SnSi$_7$ (P$\bar{4}$3m); revPBE; lowest optical phonon at the zone centre (negative if imaginary): 99.99 cm⁻¹
anhydrous calcium sulfate (F$\bar{4}$3m), +1% uniaxial strain along [111]; RPBE; lowest optical phonon at the zone centre (negative if imaginary): -36.60 cm⁻¹; mean electronic relative permittivity: 1.825; long-wavelength refractive index (mean over directions): 1.351; birefringence (extraordinary less ordinary index): 0.002; vs measured: unstrained CaSO4 (anhydrite, Cmcm): electronic permittivity 2.5 (polycrystal, at optical frequencies), refractive index 1.575 (at 589 nm, single listed index), size of the birefringence 0.044 (single crystal, average value for the natural mineral)
zinc monoxide, -2.4% biaxial strain in the (0001) plane; PBE; lowest optical phonon at the zone centre (negative if imaginary): 50.85 cm⁻¹
InBN$_2$ (R3m); PBEsol; lowest optical phonon at the zone centre (negative if imaginary): 159.4 cm⁻¹
TiNiSi$_4$ (Amm2); SevenNet-l3i5 (machine-learned potential); lowest optical phonon at the zone centre (negative if imaginary): 30.73 cm⁻¹
In$_2$TeS (R$\bar{3}$m); PET-MAD-S 1.6 (machine-learned potential); lowest optical phonon at the zone centre (negative if imaginary): 60.78 cm⁻¹
TaWCrN$_3$ (P3m1); MACE-MPA-0 (machine-learned potential); lowest optical phonon at the zone centre (negative if imaginary): 90.84 cm⁻¹
HfSiC$_2$ (P6$_3$mc), +1.6% biaxial strain in the (0001) plane, other dimensions held; PBEsol; lowest optical phonon at the zone centre (negative if imaginary): 52.82 cm⁻¹